Crystal & Space group & Method & Ionization energy [eV] \\
\hline
carbon disulphide(001) & Cmce, No. 64 & r2SCAN+rVV10 & 6.51 \\
Bi2 Cu3 O7 Pd1(320) & P2/m, No. 10 & r2SCAN meta-GGA & 4.84 \\